DFT results

Q: What does PBEsol ΔSCF on r2SCAN+rVV10 geometries give for a surface Al atom (bonded to 3 O, and to Cl of the adsorbate; 0.3 Å above the adsorbate-free surface's top heavy atom) beside intact adsorbed SiH3Cl on clean α-Al2O3(0001) surface (θ = 0.73 nm⁻²) (remark: its lab check passed, but had no case like this; partly dissociated, with a bond stretched by over 18%; at best metastable, as a reacted form is lower; a bond of the surface opens)?
A: The Al 2p3/2 BE shift from the substrate signal is -0.19 eV.

Task: estimate the HSE06 ΔSCF on r2SCAN+rVV10 geometries result for a surface Al atom (bonded to 3 N, and to N of the adsorbate; 0.1 Å above the adsorbate-free surface's top heavy atom; one of 3 alike) beside reacted ZrCp(NMe2)3 (split into C9H17N2Zr (on Al and N) and C2H6N (on Al)) on bare AlN(10-10) (coverage 0.59 per nm²) (remark: its lab check passed, but had no case like this; other products may be lower).
Answer: Al 2p3/2 BE shift from the substrate signal 0.02 eV